{"formula": "non-crystalline Al2O3 carrying 7.2 fluorine atoms per nm² of surface", "case": "surface F atom (bonded to Al, and to Al of the adsorbate; 0.4 Å above the adsorbate-free surface's top heavy atom) beside intact adsorbed AlMe3, areal coverage of 0.90 per square nanometer", "xc": "HSE06 ΔSCF on r2SCAN+rVV10 geometries", "remark": "its lab check passed, but had no case like this; one small patch, and a learned potential made the glass; the surface is metastable, as it has a lower form; partly dissociated, with a bond stretched by over 18%; at best metastable, as a reacted form is lower; a bond of the surface opens", "F 1s XPS binding energy referred to the vacuum level of the surface before adsorption and calibrated to a single measured peak [eV]": 693.74}
{"formula": "calcium-doped tetragonal Hf0.5Zr0.5O2 (space group P42/nmc) with Ca on 3.12% of its cation sites and compensating vacancies on 1.56% of its O sites", "case": "epitaxially strained to the (111) plane of the polar phase at -3% biaxial strain, in its own lowest-energy orientation, single Zr16Hf15CaO63 SQS", "xc": "r2SCAN+rVV10", "remark": "the tetragonal cell is distorted, and is tetragonal only on average", "CN_eff(Ca)": 6.4, "mean interatomic distance from Ca to its bonded neighbors [Å]": 2.316, "CN_eff(Hf)": 6.4, "mean interatomic distance from Hf to its bonded neighbors [Å]": 2.115, "CN_eff(Zr)": 6.3, "mean interatomic distance from Zr to its bonded neighbors [Å]": 2.130}
{"formula": "gas-phase reaction SiFI3 → SiFI2 + I", "xc": "ωB97M(2)//PBE0-D3(BJ)", "heat of reaction, ΔH, at 298 K [kJ/mol]": 293.5}
{"formula": "tungsten disilicide (WSi2)", "sg": "I4/mmm", "xc": "PBEsol + defect scattering theory", "remark": "not checked against measurements; only the initial slope, as a whole at.% may add far less", "off-stoichiometry residual resistivity coefficient per at.% Si excess, for Si-rich material with V_W vacancies at low defect concentration [uOhm cm]": 108}
{"formula": "amorphous In-Ga-Zn-O (In:Ga:Zn = 4:1:1)", "case": "O atom (bonded to 2 In and 2 Ga at 2.00 to 2.24 Å), pristine structure from quench run 2", "xc": "r2SCAN with semicore states", "remark": "such values missed their lab check; a learned potential made the glass", "oxygen-17 quadrupolar coupling C_Q [MHz]": 2.46}
{"formula": "reaction [Ag(H2O)5]⁺ + NO3⁻ ⇌ [Ag(NO3)(H2O)3] + 2 H2O in aqueous solution", "case": "ligand, in any protonation state: nitrate", "xc": "DLPNO-CCSD(T)/CBS//B3LYP-D4 plus ωB97M-V/SMD solvation with no outer waters", "remark": "the same calculation in ωB97M-V/SMD missed its lab check; the method's mean absolute error on like measurements is 9.5 log units; a structure keeps a stray imaginary mode", "log10 K_assoc at T = 25 °C": 2.4}
{"formula": "self-trapped holes (a peroxide at charge +2) in amorphous In-Ga-Zn oxide (In:Ga:Zn = 1:1:2)", "case": "on atoms within a few Å of an O site at the top of the valence band, originally bonded to Zn at 1.88 Å, Zn at 1.90 Å, Zn at 1.91 Å", "xc": "DD-PBE0", "remark": "a learned potential made the glass; not checked against measurements, and a related check on crystals missed; a single hole may be bound too weakly; one site in one model; includes a lasting rearrangement of the glass", "effective electron–electron correlation energy U [eV]": -0.16}
{"formula": "a free-standing (111) film of 5 cation layers cut from polar orthorhombic (Pca21) Hf0.5Zr0.5O2", "case": "polar axis c, Hf and Zr in alternate planes, with 2 H2O taken up on each face per 45 Å² cell", "xc": "one-shot HSE06 on r2SCAN+rVV10 orbitals and geometries", "remark": "not checked against measurements", "parent-crystal ΔE vs. bulk monoclinic (P21/c) [meV per cation]": 66.1}
{"formula": "unsupported 12-cation-layer (101) slab cleaved from ferroelectric o-ZrO2 (Pca21)", "case": "polar along c, both faces bare and identified by their as-cleaved polarity", "xc": "r2SCAN+rVV10", "remark": "not checked against measurements; the film left that phase as it relaxed, and what it became depends on the search", "mean cation Bader charge Q_B in cation layer 7 from the positively polarised surface [e]": 2.69, "mean cation Bader charge Q_B in cation layer 8 from the positively polarised surface [e]": 2.69, "mean cation Bader charge Q_B in cation layer 9 from the positively polarised surface [e]": 2.68, "mean cation Bader charge Q_B in cation layer 10 from the positively polarised surface [e]": 2.68, "mean cation Bader charge Q_B in cation layer 11 from the positively polarised surface [e]": 2.65, "mean cation Bader charge Q_B in cation layer 12 from the positively polarised surface [e]": 2.60}
{"formula": "free pair of neutral magnesium and iodine atoms", "case": "collision: head-on, energy: CM frame, electronic state: lowest found", "xc": "scalar-relativistic Hartree-Fock", "remark": "not checked against measurements", "apsis of the collision at 1000 eV [Å]": 0.537, "apsis of the collision at 3000 eV [Å]": 0.3595}
{"formula": "gas-phase reaction CH3CHCO → CH2CHCO + H", "xc": "a collision-limit estimate on ωB97M-V//PBE0-D3(BJ) with Lindemann falloff", "remark": "not checked against measurements", "common logarithm of an upper bound to k in s⁻¹ at 300 °C, N2 bath gas at 100 Pa": -17.4}
{"formula": "clean W(110) single-crystal surface", "case": "ordered monolayer of the phosphonic acid C6H6F9O3P (R-PO(OH)2 → RPO3H* + ½ H2, R = 1H,1H,2H,2H-perfluorohexyl), molecules packed at 2.36 per nm², 1 to a cell", "xc": "rev-vdW-DF2", "total number of gauche linkages in the tails [per cell]": 0, "average number of bonds to the surface [per molecule]": 3, "average O(molecule)–W(surface) bond distance [Å]": 2.26}
{"formula": "SiH2Cl2 adsorbed on Si0.5Ge0.5(100), with OH on each dimer's Si and H on its Ge, on alternate sides of the row", "case": "coverage 0.82 per nm², intact", "xc": "r2SCAN+rVV10", "remark": "one random arrangement of the alloy", "net Bader charge of the adsorbate [e]": -0.01, "change in vacuum level on adsorption [eV]": 0.31}
{"formula": "amorphous In-Ga-Zn-O (In:Ga:Zn = 1:3:6)", "case": "Zn atom (neighbours O at 1.95, 1.99, 2.09, 2.13 and 2.43 Å; nearest metal Zn at 2.95 Å; 2.4 Å from the defect) at interstitial H (charge 0; as H on metal; nearest metals Zn at 1.8 Å, Zn at 2.4 Å, Ga at 2.7 Å, Ga at 2.8 Å and In at 3.3 Å)", "xc": "LAK on r2SCAN geometries", "remark": "a learned potential made the glass; the structure isn't a minimum in HSE06; this form is never the stable one in HSE06", "s-orbital spin population in the atom's PAW sphere [electrons]": -0.003, "p component of the local spin magnetization in the PAW sphere [electrons]": -0.002, "d-projected spin population within the atomic PAW sphere [electrons]": 0.004}
{"formula": "reaction Ru(EtCp)(dmpd)* → Ru(cyclo[C(CHCH3)CHCHCHCH])(dmpd)* + H* on Ru(0001) precovered with 7.5 O per nm²", "case": "1.59 nm² cell, dmpd: 2,4-dimethylpentadienyl", "xc": "rev-vdW-DF2", "remark": "the barrier may be too high, as the path starts above the reactants' lowest state", "transition-state C–H bond length for the bond being broken [Å]": 1.65, "TS imaginary mode frequency with a frozen slab (absolute value) [cm⁻¹]": 813, "net atomic Bader charges summed over the adsorbate in the transition state [e]": 0.25, "ZPVE correction to the forward barrier height [eV]": -0.21}
{"formula": "Cu2Al3", "sg": "P-3m1", "case": "geometry optimized at the r²SCAN level", "xc": "r2SCAN + Boltzmann transport with a constant relaxation time", "remark": "this method missed its lab check on Hall coefficients for a constant mean free path", "initial slope dρ_H/dB of the ordinary Hall resistivity for B ∥ a at 295 K (negative if electron-like) [×10⁻¹⁰ m³/C]": 2.09, "ordinary Hall resistivity per unit field ρ_H/B at 295 K for weak B along c (negative for electron-like conduction) [×10⁻¹⁰ m³/C]": 1.70, "direction-averaged ordinary low-field Hall coefficient R_H at 295 K (negative for electrons) [×10⁻¹⁰ m³/C]": 1.96}
{"formula": "TiN(111) terminated by a full O overlayer where the next N plane would sit, with one H per three O", "case": "bis(ethylcyclopentadienyl)ruthenium adsorbed, lateral cell area: 0.93 nm²", "xc": "transition-state theory on optB88-vdW//r2SCAN+rVV10", "remark": "not checked against measurements; crowded by its periodic images", "Arrhenius E_a for molecular desorption at 250 °C [eV]": 1.33, "lg(k_des/s⁻¹), molecular desorption, T = 150 °C": 1.8, "lg(k_des/s⁻¹), molecular desorption, T = 250 °C": 4.9, "lg(k_des/s⁻¹), molecular desorption, T = 350 °C": 6.9, "lg(k_des/s⁻¹), molecular desorption, T = 450 °C": 8.4}
{"formula": "O-site H (H_O) in an amorphous InGaZnO4 model cooled at 270 K/ps", "case": "charge 0, H coordinated by Zn at 1.69 Å and In at 1.94 Å, nearest-neighbour O of H at 2.39 Å", "xc": "r2SCAN meta-GGA", "remark": "a learned potential made the glass", "Q_B(H) [e]": -0.45}
{"formula": "amorphous In-Ga-Zn oxide (In:Ga:Zn = 1:3:2)", "case": "Ga atom (with a share of the trapped electrons; neighbours O at 1.92, 1.93 and 1.99 Å; nearest metal Zn at 2.52 Å; 1.44 Å from the defect) at an O vacancy (charge 0; the missing O was bonded to 1 In, 1 Ga and 1 Zn; nearest metals Ga at 1.4 Å, Zn at 1.6 Å, In at 2.4 Å, Ga at 3.1 Å and In at 3.4 Å)", "xc": "HSE06 ΔSCF on r2SCAN geometries", "remark": "not checked against measurements; a learned potential made the glass", "Ga 2p core-level binding energy shift relative to the Ga average in the defect-free film [eV]": -0.23}
{"formula": "amorphous In-Ga-Zn oxide (In:Ga:Zn = 4:2:3)", "case": "Ga atom (bonded to 4 O at 1.83 to 1.92 Å), defect-free, quenched sample 6", "xc": "LAK on r2SCAN geometries", "remark": "such values missed their lab check; a learned potential made the glass", "gallium-71 quadrupolar coupling C_Q [MHz]": 20.4}
{"formula": "an isolated pair of neutral Cu and Zr atoms", "case": "lowest electronic state found, the interaction energy over the bare nuclei's repulsion", "xc": "scalar-relativistic r2SCAN", "remark": "not checked against measurements", "screening function of the repulsive pair potential at 0.25 Å": 0.175, "screening function of the repulsive pair potential at 0.3 Å": 0.135, "screening function of the repulsive pair potential at 0.35 Å": 0.106, "screening function of the repulsive pair potential at 0.4 Å": 0.0842, "screening function of the repulsive pair potential at 0.45 Å": 0.0674, "screening function of the repulsive pair potential at 0.5 Å": 0.0547}
{"formula": "Y substituting for Al near the a-Al2O3/a-In3GaZn2O8 interface", "case": "within a-In3GaZn2O8, 0.5 Å beyond interface 1, first shell of 5 O", "xc": "HSE06 hybrid DFT", "remark": "one site in one model", "spin-only total magnetic moment of the supercell, charge state 0 [μ_B]": 0.00, "minimum bond length at the Y atom (Y–O bond), charge state 0 [Å]": 2.076, "Q(Y) from IAO analysis, charge state 0 [e]": 1.25}
{"formula": "SiFI adsorbed on Co/Si-terminated CoSi(100)", "xc": "RPBE//rev-vdW-DF2", "remark": "the same calculation in rev-vdW-DF2 missed its lab check", "ΔE_form (ref. HF(g), SiH4(g), HI(g), H2(g)) [eV]": -2.39}
{"formula": "aqueous conversion of [WO2F2(OH)(H2O)]⁻ (distorted octahedral, singlet) to [WO2F2(OH)]⁻ (trigonal bipyramidal, singlet)", "case": "water in the balanced reaction taken as liquid", "xc": "PBE0-D3(BJ)/SMD//B3LYP-D4 with no outer waters", "remark": "not checked against measurements", "standard ΔG at 25 °C [kJ/mol]": -1.5}